r2SCAN gives Ho6 O12 Os1 (R3̄) a mass per unit volume of 9.05 g/cm³ and an E_hull (compound itself excluded from the hull) of -22 meV/atom.